First-principles data

r2SCAN+rVV10 with HSE06 band edges predicts that the point defect Ag_Sn in orthorhombic Ag2SnTeSe2 [Cmc21, No. 36] (remark: further charges may be stable) has an unpaired-spin count for q = 0 of 1, an unpaired-spin count for q = -1 of 2 and an unpaired-spin count for q = -2 of 1.